freestanding HfO2 membrane with (101) faces and 5 cation layers, derived from the tetragonal P42/nmc polymorph, Miller indices referred to a 3.6 × 3.6 × 5.2 Å cell, clean surface
functional: r²SCAN+rVV10
remark: not checked against measurements; it may have no barrier to the lower form; only metastable
separation of cation layers 1 and 2 (layer 1 outermost, mean of the two faces): 2.877 Å
separation of cation layers 2 and 3 (layer 1 outermost, mean of the two faces): 2.926 Å